DFT results

Formula; Space group; Theory; Result
LaCuSi; P63/mmc; r²SCAN; "reflectivity for light of wavelength 450 nm 41 %; reflectivity for light of wavelength 550 nm 40 %; reflectivity for light of wavelength 633 nm 44 %; reflectivity for light of wavelength 650 nm 44 %"
LaIr2PdAl4; R-3m; r²SCAN; "Pd quadrupolar coupling magnitude 15.0 MHz; max. NQR freq. (Pd) 4.51 MHz"
LaCoAsN; P4/nmm; HSE06; maximum absolute site-projected moment within Co spheres 0.81 μ_B
Y3Pd20Ge6; Fm-3m; r²SCAN; "mean atoms-in-molecules (AIM) basin volume for Y 14.7 Å^3; mean atoms-in-molecules (AIM) basin volume for Pd 18.0 Å^3; mean atoms-in-molecules (AIM) basin volume for Ge 12.2 Å^3"